First-principles data

With ωB97X-D3(BJ), we obtain for gaseous AsH2(OEt)⁺ (doublet, cation of: ethoxyarsine) a ZPVE of 2.364 eV. With r2SCAN+rVV10, we obtain for one Kr atom in ZrO2 glass (site of lowest insertion energy in one supercell, nearest atom of the unperturbed glass 1.62 Å from its center, tightest contact Kr–O 2.70 Å) (remark: not checked against measurements; a learned potential made the glass; bonds of the glass change) an insertion energy (from the gas phase, negative when bound) of 2.47 eV and a zero-point correction to the dissolution energy of 0.03 eV. Calculations on the decomposition of surface-bound CH3CH2CH2C to surface-bound CH2CH2CH2C and hydrogen adatom on Ir(111) with harmonic transition-state theory on RPBE//rev-vdW-DF2 yield a log10 of the forward rate constant in s⁻¹ at 200 °C of 1.6, a log10 of the forward rate constant in s⁻¹ at 300 °C of 3.4, a log10 of the forward rate constant in s⁻¹ at 400 °C of 4.7 and a log10 of the site-normalized backward rate constant in s⁻¹ at unit coverages, 300 °C of 7.2. With HISS, we obtain for W on Ga's site with added H near the interface of amorphous HfO2 on amorphous InGa3Zn2O8 (1.5 Å into the amorphous InGa3Zn2O8 from interface 1) (remark: one site in one model; includes a wider rearrangement of the stack; not checked against measurements) a binding energy of H relative to a free H atom (positive if bound), charge state +3 before and after binding of 3.45 eV, a binding energy of H relative to a free H atom (positive if bound), charge state +2 before and after binding of 2.28 eV, a binding energy of H relative to a free H atom (positive if bound), charge state +1 before and after binding of 3.54 eV, a binding energy of H relative to a free H atom (positive if bound), charge state 0 before and after binding of 2.96 eV, a dissociation energy for release of a free H atom, E_F = E_VBM of a-InGa3Zn2O8 of 7.06 eV and an E_bind of H (isolated-atom reference, positive = stable against loss of the atom), E_F at mid-gap of amorphous InGa3Zn2O8 of 5.15 eV. Calculations on the reaction Si-C + H2O → Si-OH + H-C of one molecule with one Si-C bond in a-SiOCN containing 11 at.% H (Si40O40N18C10H14 cell) (pre-reaction complex at one 1.98 Å Si–C bond chosen for a low-energy transition state, attacked Si bonded to 3 O and 1 C, leaving C bonded to 2 H and 2 Si at 101°, 102° and 140° to that bond) with r2SCAN+rVV10 (remark: the glass is a bond-switching model) yield a net Bader charge of the silicon atom under attack of 3.13 e, a partial charge (Bader) on the leaving C of -1.27 e, a Bader charge on the O atom of the molecule of -1.41 e and a Bader charge q(H) of the transferred atom of 0.66 e. With RPBE//r2SCAN+rVV10, we obtain for the reaction WF6 → WF5* + F* (dissociative adsorption) on Mo(110), with half a layer of O in threefold hollows (2×1) (1.12 nm² cell) (remark: r2SCAN+rVV10 missed its lab check on barriers; a structure isn't fully relaxed) an activation energy from the adsorbed state of 0.08 eV, an apparent barrier referenced to separated reactants of 1.02 eV and a ΔE‡_overall, largest rise from any state to a subsequent one of 1.02 eV. With ωB97M-V//r2SCAN+rVV10, we obtain for the ligand transfer F* + SnCl4 → Cl* + SnFCl3, which hands Cl to a top Ga atom (originally bonded to 3 F and 2 O) on fluorinated β-Ga2O3(010), θ(F) = 11.6 nm⁻² (1.37 nm² surface cell) (remark: not checked against measurements; the surface is metastable, as it has a lower form) an adsorption energy of the unreacted molecule (negative = exothermic) of -1.34 eV, a reaction energy at infinite separation of both reactants and products of -0.03 eV, a ΔE_rxn (separated reactants → adsorbed products, before desorption) of -1.50 eV and a reaction energy of the product desorption step of 1.47 eV. With LAK on r2SCAN geometries, we obtain for an O atom (of a hydroxyl; neighbours Zn at 1.93 Å (which has 4 O), In at 2.13 Å (6 O), Zn at 2.17 Å (5 O); H at 0.979 Å; 0.98 Å from the defect) at interstitial H (charge +1; as a hydroxyl; nearest metals Zn at 2.2 Å, Zn at 2.4 Å, In at 2.5 Å, Ga at 2.7 Å and Ga at 2.8 Å) in amorphous InGaZnO4 (remark: such values missed their lab check; a learned potential made the glass) an oxygen-17 quadrupolar coupling C_Q of -5.03 MHz and a quadrupolar asymmetry of 0.49. Calculations on Os replacing Ta at the peak of the γ-surface path for a 1/2[1-11] displacement on (110) in elemental tantalum (Im-3m) with RPBE on r2SCAN geometries (remark: not checked against measurements) yield an E_seg at the site nearest the fault plane, negative for binding of 0.294 eV and an E_seg at the most stable site near the fault, negative for binding of 0.012 eV. With ωB97M-V/SMD//B3LYP-D4, we obtain for the aqueous reaction Si(NH2)(OH)2-NHSiH3 + F⁻ (Si–N cleavage, SiN_x cluster model) (3 additional explicit water molecules, 1 M etchant, associative mechanism) (remark: this method missed its lab check) a ΔE_elec of the reactant complex vs. separated reactants of -59.8 kJ/mol, an electronic energy of the first saddle point (Si–F bond formation) measured from the separated reactants of -34.9 kJ/mol, an electronic energy change from the separated reactants to the first intermediate (adduct) of -51.0 kJ/mol, an electronic energy ΔE of the second TS (transfer of H) measured from the separated reactants of -7.1 kJ/mol, a ΔE_elec of INT2 (adduct) vs. separated reactants of -23.5 kJ/mol and a ΔE_el of the H-transfer transition state TS3 vs. separated reactants of -11.3 kJ/mol. Calculations on Ge(OSiH3)3-SiH3 + OH⁻(aq) (Ge–Si cleavage, cluster model of SiGe under native oxide) (3 additional explicit water molecules, 1 M etchant, associative mechanism) with ωB97M-V/SMD//B3LYP-D4 (remark: this method missed its lab check; in ωB97M-V/SMD it lies below a neighboring minimum, so is no barrier from that side) yield a G(TS1) − G(separated reactants) for Ge–O bond formation with H transfer at 25 °C of 33.5 kJ/mol. With PBE0-D3(BJ)//ωB97X-D3(BJ), we obtain for the gas-phase dissociative electron attachment e⁻ + GaH3(OMe2) → GaH2(OMe2) + H⁻ (remark: not checked against measurements) a thermochemical onset at 0 K of 2.79 eV.